{"formula": "Ni4Te3SO4", "sg": "I4mm", "xc": "DFT-PBEsol", "remark": "doubtful: the cell and its end members may not have kept one structure", "energy of mixing from NiTeO and NiSO in the P4/nmm structure [meV/atom]": -9.761}